formula	symmetry	method	remark	net magnetic moment μ [μB/atom]
LiBaO	P4/nmm	r2SCAN meta-GGA	-	0.00
Cu$_2$Ga$_2$Te$_3$Se	C2	r2SCAN+rVV10	-	0.00
Na$_2$Li$_4$GeSbS$_2$	I$\bar{4}$m2	vdW-DF3-opt2	-	0.00
3R-gallium(II) selenide	-	HSE06+D3	-	0.00
KTeOF3	P21	r2SCAN meta-GGA	-	0.00
BiTe2	P-3m1	r2SCAN+D4	-	0.00
ScTi2N3	C2/m	r2SCAN meta-GGA	-	0.00
Na4Ba5Pb2Sb4	P-3m1	optB86b-vdW	-	0.00
Ba$_4$Ga$_{10}$Sn$_{13}$	I$\bar{4}$3m	r2SCAN meta-GGA	-	0.00
Cs$_2$CuNbTe$_4$	Pbcm	r2SCAN meta-GGA	-	0.00
InTaSe2	P63/mmc	r2SCAN meta-GGA	-	0.00
cubic palladium disulfide	-	r2SCAN meta-GGA	-	0.00
Y$_2$SnTe$_7$	Cmmm	optB86b-vdW	-	0.00
Rh$_2$Zn	R$\bar{3}$m	rev-vdW-DF2	-	0.00
Cs$_4$NiPdSbP$_3$	P2$_1$/m	r2SCAN meta-GGA	-	0.00
CuZnVO4	Imma	r2SCAN+U	the magnetic order is undecided	0.00
Ag2Br	Cmcm	rev-vdW-DF2	-	0.00
Y$_2$MoRuB$_4$	Pmn2$_1$	r2SCAN meta-GGA	-	0.00
CuNbMoO$_6$	Cm	r2SCAN meta-GGA	-	0.00
Bi$_2$ZrTiO$_7$	P4$_1$	HSEsol	-	0.00
Fe$_2$AlSi	Fm$\bar{3}$m	r2SCAN meta-GGA	the magnetic order is undecided	0.09
LiCaPtSb	F$\bar{4}$3m	r2SCAN+rVV10	-	0.00
CrFe$_3$Si$_2$	P$\bar{3}$m1	r2SCAN meta-GGA	-	0.00
Ba2Pr3As4Br	R-3m	r2SCAN+rVV10	4f moments left out	0.00